Hg<sub>3</sub>PbS<sub>4</sub> (Pm-3m) | GGA-PBE | density of electronic states g(E) within roughly 0.4 eV on either side of the Fermi level: 0.226 states/eV per atom
TaNbW2Se8 (Pmm2) | GFN1-xTB (tight binding) | density of electronic states g(E) within roughly 0.4 eV on either side of the Fermi level: 0.470 states/eV per atom